Calculated properties

Q: What does rev-vdW-DF2 give for the reaction Ru(cymene)(tmm)(g) + 28 H2O(g) → Ru(s) + 14 CO2(g) + 38 H2(g) (cymene: p-cymene, tmm: trimethylenemethane) (remark: this method missed its lab check, putting depositions too far uphill)?
A: The electronic reaction energy is 13.39 eV, the reaction free energy with each gas at 1 bar (200 °C) is -5.12 eV, the reaction free energy with each gas at 1 bar (300 °C) is -7.57 eV and the reaction free energy with each gas at 1 bar (400 °C) is -10.13 eV.

Task: estimate the optB88-vdW//rev-vdW-DF2 result for the reaction Rh(EtCp)(cod)(g) + 67/2 N2O(g) → Rh(s) + 15 CO2(g) + 7 H2(g) + 67/2 N2(g) + 7/2 H2O(g) (cod: 1,5-cyclooctadiene) (remark: this method missed its lab check, putting depositions too far uphill).
Answer: electronic reaction energy -78.94 eV, reaction free energy with each gas at 1 bar (200 °C) -98.68 eV, reaction free energy with each gas at 1 bar (300 °C) -102.21 eV and reaction free energy with each gas at 1 bar (400 °C) -105.82 eV

Q: What does r2SCAN+rVV10//rev-vdW-DF2 give for conversion of one Mo(CH2CHCHCH2)3(g) with 12 O2(g) to Mo(s), releasing 12 CO2(g) and 9 H2(g) (remark: this method missed its lab check, putting depositions too far uphill)?
A: The electronic reaction energy is -47.20 eV, the reaction free energy with each gas at 1 bar (200 °C) is -52.86 eV, the reaction free energy with each gas at 1 bar (300 °C) is -53.78 eV and the reaction free energy with each gas at 1 bar (400 °C) is -54.73 eV.

Q: What does rev-vdW-DF2 give for the reaction Ir(MeCp)(chd)(g) → Ir(s) + chd(g) + cyclo[C(CH2)CHCHCHCH](g) + 1/2 H2(g) (chd: 1,3-cyclohexadiene) (remark: this method missed its lab check, putting depositions too far uphill)?
A: The electronic reaction energy is 0.82 eV, the reaction free energy with each gas at 1 bar (200 °C) is -0.53 eV, the reaction free energy with each gas at 1 bar (300 °C) is -0.78 eV and the reaction free energy with each gas at 1 bar (400 °C) is -1.02 eV.